Calculated properties

DFT-PBEsol predicts that tetragonal Sr2TaSnO6 [P4/mmm, No. 123] (remark: doubtful) has a near-Fermi-level density of states (DOS, window half-width ≈ 0.2 eV) of 0.100 states/eV per atom.
DFT-PBEsol gives PdCoOSe [R3m] (+0.75% uniaxial strain along [0001]) a near-Fermi-level density of states (DOS, window half-width ≈ 0.2 eV) of 0.757 states/eV per atom, an avg. Fermi velocity v_F of 1.944 10⁵ m/s, an energy difference ΔE with respect to the unstrained lattice of 0.828 meV/atom and a uniaxial tensile stress (negative in compression) of 2.140 GPa.